Simulation summary

| compound | symmetry | system | theory | remark | result |
|---|---|---|---|---|---|
| Sb₂S₂Se | C2/m | S-site Cl (3-fold site), on 1 of 12 sublattice sites | rev-vdW-DF2 | doubtful: it includes the strain energy of another functional's geometry | substitutional energy 0.00 eV |
| dinickel germanide (Ni₂Ge) | P6₃/mmc | Ni-site Fe (11-fold site), on 1 of 24 sublattice sites | HISS | - | DOS near EF (about ±0.4 eV) 0.344 states/eV per atom; degree of spin polarisation around EF 2.04 %; total spin magnetic moment of the cell 2.32 μ_B; largest local spin magnetic moment μ_spin 2.788 μ_B |
| Co₄Ga₃Ge | P4/mmm | - | DFT (PBEsol) | - | unit-cell parameter a 2.844 angstrom; unit-cell parameter c 11.45 angstrom |
| TiB | Pnma | Ga substituting for B, 25% Ga | r²SCAN+rVV10 | - | DOS near EF (about ±0.4 eV) 0.533 states/eV per atom |
| FeIr₄Co₃ | I4/mmm | neutral Ir-on-Co antisite (next to 4 Fe and 8 Ir), 32-atom supercell | DFT (PBEsol) | - | DOS near EF (about ±0.4 eV) 1.286 states/eV per atom; degree of spin polarisation around EF 1.29 %; total spin magnetic moment of the cell 15.01 μ_B; largest local spin magnetic moment μ_spin 1.933 μ_B |
| MnGeCl₄ | C2/m | neutral interstitial H, 36-site supercell, all Δμ = 0 relative to the elemental phases | MS-PBEl | doubtful: it includes the strain energy of another functional's geometry | formation energy 2.14 eV |
| Heusler VRu₂Ga | - | neutral Ga-on-vanadium antisite, 32-atom supercell | r2SCAN meta-GGA | - | DOS near EF (about ±0.4 eV) 0.320 states/eV per atom |
| LuLaO₂(112̄0) surface | R3̄m | 8.4 Å thick film | r²SCAN+D4 | - | DOS near EF (about ±0.2 eV) 0.455 states/eV per atom |